Simulation summary

Q: What does HISS give for europium hydride bromide in No. 129?
A: The highest spin magnetic moment among all atomic sites is 6.829 μB.

Task: estimate the HSEsol result for a sheet of VSn2S2Se4 in Cm (1 layer).
Answer: highest spin magnetic moment among all atomic sites 1.343 μB

Task: estimate the GGA-PBEsol result for a neutral I-on-Li antisite in LiNi2IO6 in R3 (40-atom cell).
Answer: highest spin magnetic moment among all atomic sites 1.369 μB

Q: What does r2SCAN+rVV10 give for a neutral Bi vacancy in BaMgBiH in P3m1 (32-atom cell)?
A: The highest spin magnetic moment among all atomic sites is 0.022 μB.

Q: What does HSE06 hybrid DFT give for the (010) surface of Cs4RhO4 in C2/m (13.2 Å film)?
A: The highest spin magnetic moment among all atomic sites is 1.513 μB.

Task: estimate the HSE06 hybrid DFT result for C(N) (next to 2 Ge and 1 Hf) in HfGeN2O in No. 8 (1 in 14) (remark: doubtful: two programs disagree under PBEsol).
Answer: highest spin magnetic moment among all atomic sites 0.548 μB

Task: estimate the r2SCAN-L result for V(Ti)^{×} in TiGeO4 in No. 109 (48-atom cell).
Answer: highest spin magnetic moment among all atomic sites 0.633 μB

Task: estimate the HSE06 hybrid DFT result for the (100) surface plane of Cs2VCl4Br2 in No. 139 (11.0 Å film).
Answer: highest spin magnetic moment among all atomic sites 1.010 μB